## LuPb3 (space group Pm-3m)
anisotropic Eliashberg theory in PBEsol results
Tc obtained by solving the anisotropic Eliashberg equations: 4.0 K

## Ra3Mg2Hg (space group P-3m1)
anisotropic Eliashberg theory in PBEsol results
Tc obtained by solving the anisotropic Eliashberg equations: 0.0 K

## LiNb2N3 (space group Immm)
anisotropic Eliashberg theory in PBEsol results
Tc obtained by solving the anisotropic Eliashberg equations: 25.6 K

## ScTiMo2C4 (space group P-3m1)
anisotropic Eliashberg theory in PBEsol results
Tc obtained by solving the anisotropic Eliashberg equations: 21.9 K

## Ra3Au (space group P-3m1)
anisotropic Eliashberg theory in PBEsol results
Tc obtained by solving the anisotropic Eliashberg equations: 0.0 K

## Au2TlBi (space group P-6m2)
anisotropic Eliashberg theory in PBEsol results
Tc obtained by solving the anisotropic Eliashberg equations: 0.7 K

## LiPtH2 (space group P4/mmm)
anisotropic Eliashberg theory in PBEsol results
Tc obtained by solving the anisotropic Eliashberg equations: 7.1 K

## LaRh3B2 (space group P6/mmm)
anisotropic Eliashberg theory in PBEsol results
Tc obtained by solving the anisotropic Eliashberg equations: 6.2 K
experiment: superconducting temperature 2.82 K (CaCu5 type)

## AuPb (space group P63/mmc)
anisotropic Eliashberg theory in PBEsol results
Tc obtained by solving the anisotropic Eliashberg equations: 0.4 K

## SrPaN2 (space group P63/mmc)
anisotropic Eliashberg theory in PBEsol results
Tc obtained by solving the anisotropic Eliashberg equations: 0.0 K

## BaPdHg (space group P-6m2)
anisotropic Eliashberg theory in PBEsol results
Tc obtained by solving the anisotropic Eliashberg equations: 0.0 K

## Ti2MoB2 (space group P4/mbm)
anisotropic Eliashberg theory in PBEsol results
Tc obtained by solving the anisotropic Eliashberg equations: 0.3 K

## Li3Cu2Al (space group P-3m1)
anisotropic Eliashberg theory in PBEsol results
Tc obtained by solving the anisotropic Eliashberg equations: 0.9 K

## AcAgBi2 (space group P4/nmm)
anisotropic Eliashberg theory in PBEsol results
Tc obtained by solving the anisotropic Eliashberg equations: 0.6 K

## CuTeSe (space group Pmn21)
anisotropic Eliashberg theory in PBEsol results
Tc obtained by solving the anisotropic Eliashberg equations: 1.7 K
experiment: CuTeSe (phase not stated): superconducting temperature 2 K

## YGe (space group Pnma)
anisotropic Eliashberg theory in PBEsol results
Tc obtained by solving the anisotropic Eliashberg equations: 0.0 K

## ScRhH2 (space group P4/mmm)
anisotropic Eliashberg theory in PBEsol results
Tc obtained by solving the anisotropic Eliashberg equations: 2.0 K

## Lu2RhIr (space group Fm-3m)
anisotropic Eliashberg theory in PBEsol results
Tc obtained by solving the anisotropic Eliashberg equations: 0.0 K

## Nb2Be (space group I4/mcm)
anisotropic Eliashberg theory in PBEsol results
Tc obtained by solving the anisotropic Eliashberg equations: 3.2 K

## SrGa4 (space group I4/mmm)
anisotropic Eliashberg theory in PBEsol results
Tc obtained by solving the anisotropic Eliashberg equations: 0.0 K

## ScRhSb (space group F-43m)
anisotropic Eliashberg theory in PBEsol results
Tc obtained by solving the anisotropic Eliashberg equations: 0.5 K

## NaCdPb (space group P4/nmm)
anisotropic Eliashberg theory in PBEsol results
Tc obtained by solving the anisotropic Eliashberg equations: 0.1 K